AlN (wurtzite), Mg content 16.7% and Si content 16.7% of cation sites, (0001) film, in-plane biaxial strain -3%, a single quasi-random Al32Mg8Si8N48 configuration, best (lowest) unconstrained path found for reversing P in 48 f.u. | DFT (LDA) (remark: not checked against measurements) | switching barrier 91.5 meV per formula unit
amorphous In-Ga oxide (In:Ga = 2:1), In atom (bonded to 6 O; 2.73 Å from the defect) at interstitial H (charge -1; as a hydroxyl; nearest metals In at 2.5 Å, In at 2.6 Å, In at 2.7 Å, Ga at 2.8 Å and Ga at 3.1 Å) | DFT-r2SCAN (remark: such values missed their lab check, which had only other elements; a learned potential made the glass; metals trap two of the electrons, and in HSE06 such forms are almost never as stable as charge +1; includes a lasting rearrangement of the glass) | quadrupole coupling C_Q of ¹¹⁵In 201 MHz | field-gradient asymmetry η 0.72
the reaction Ni(CH2CHCH2)2* → Ni(CH2CHCH2)(CH2CHCH)* + H* on Ni-terminated δ-Ni2Si(100) (axes b < a < c) precovered with 22.9 Ni per nm², 1.05 nm² cell | optB88-vdW//rev-vdW-DF2 (remark: the same calculation in rev-vdW-DF2 missed its lab check on clean surfaces' barriers; close to its periodic image, so may depend on the cell's size; an adsorbed state may be short-lived; the program warned about an electronic state) | activation barrier from the adsorbed reactant 0.55 eV
reaction 1/2 [RuF5]2(g) + 5/4 SiH4(g) → Ru(s) + 5/4 SiF4(g) + 5/2 H2(g) | rev-vdW-DF2 (remark: this method missed its lab check, putting depositions too far uphill) | reaction free energy with each gas at 1 bar (200 °C) -11.03 eV | reaction free energy with each gas at 1 bar (300 °C) -11.25 eV | reaction free energy with each gas at 1 bar (400 °C) -11.46 eV
zinc(II) oxide, Mn incorporated on the Zn sublattice, charge state +1, 4 unpaired electrons, free-carrier scattering neglected, defect concentration 1 × 10²⁰ cm⁻³, T = 300 K, RTA | PBEsol (partly with r²SCAN force constants) + T-matrix and Boltzmann transport (remark: the same calculation in r2SCAN missed its lab check on dopants that give free carriers; the defect's scattering is probably a little low; leaves out scattering by the defect's spin or reorientation; from a small supercell, whose images affect the defect strongly; sensitive to a small gap between the defect's levels) | phonon frequency (below which 50% of the heat is carried) 1.9 THz | phonon mean free path (below which 50% of the heat is carried) 110 nm
SiH3CH3* → CH3* + SiH3* on silicon-terminated tetragonal MoSi2(112) with 16.9 preadsorbed Si atoms/nm², slab cell with a surface area of 1.24 nm² | harmonic transition-state theory on rev-vdW-DF2 (remark: this method missed its lab check on clean surfaces' barriers; the layer has a lower arrangement that the search missed; the surface itself rearranges; counts from the reactant's rearranged layer; the top may be too high, as its layer is in a higher form than the reactant's) | log10 of the reaction probability per collision from the gas (300 °C) -13.1
the reaction Ir(C2H4)* → Ir* + C2H4* on Ir(111) precovered with 5.8 N per nm², 1.03 nm² cell | rev-vdW-DF2 (remark: this method missed its lab check on clean surfaces' barriers; the surface itself rearranges; the clean surface was searched harder than the layer; only an estimate, as no saddle converged) | energy of the transition state less that on the clean surface, both relative to the gas 1.44 eV
titanium mononitride (Fm-3m, no. 225), B step (close-packed, with a triangular microfacet) on the Ti-ended (111) surface, (553) vicinal, 11.2 Å terraces, step height 1 layer, no reconstruction, 2nd-lowest-energy edge termination (PBEsol, midpoint μ), min. CN = 2 at Ti, N deficit 0.33 atoms/period vs bulk + terraces | RPBE on rescaled PBEsol geometries (remark: such dipoles came out smaller than the few measured ones) | step dipole moment per period (positive if it lowers the work function) 0.511 D
zirconium monocarbide (Fm-3m, no. 225), K incorporated on the Zr sublattice, Δμ_i ≤ 0 and vacancy E_f ≥ 0 as the only bounds on the rich limits, no limits from other compounds | RPBE on r²SCAN geometries (remark: not checked against measurements) | solution energy (Zr-rich, K from bulk K) 8.55 eV | solution energy (C-rich, K from bulk K) 7.68 eV
penetration of atomic chlorine into the silicon-terminated (111) surface of C54-phase TiSi2, axes a < b < c, 1.5 Cl atoms/nm², from its most stable site on the surface to that 2.15 to 4.3 Å deep | rev-vdW-DF2 (remark: not checked against measurements; the clean surface is partly reconstructed; the saddle leads to a state with a displaced host atom) | overall barrier (without zero-point energy) 4.88 eV | zero-point correction to the barrier 0 eV
tetragonal P42/nmc Hf0.5Zr0.5O2 with Y and P substituting 6.25% and 6.25% of the cations, respectively, stress-free, Hf14Zr14Y2P2O64 SQS supercell, one configuration | DFT-PBEsol (remark: the same calculation in r2SCAN+rVV10 missed its lab check; the tetragonal cell is distorted, and is tetragonal only on average) | energy relative to the polar Pca21 phase -94.1 meV per formula unit
gallium(III) antimonide, vacant Sb site, most stable configuration of each charge state | DFT-HSE06 (remark: not checked against measurements) | lowest principal value of the elastic dipole (positive if it expands the crystal) (charge +1, Fermi level at the valence band top) -11.1 eV | middle principal value of the elastic dipole (positive if it expands the crystal) (charge +1, Fermi level at the valence band top) -0.2 eV | highest principal value of the elastic dipole (positive if it expands the crystal) (charge +1, Fermi level at the valence band top) 0.9 eV